H-covered Si(001)-2×1, reaction Si3H8(g) + H* → SiH3* + Si2H6(g) (exchange with a surface group; the molecule's Si atom gives one of its own H atoms to the leaving group, and takes the surface's) at a surface Si atom, surface supercell of 2.36 nm² by r2SCAN+rVV10 => bond distance of the new Si-Si bond in the product state 2.34 Å, r(Si-H), bond formed, in the product geometry 1.49 Å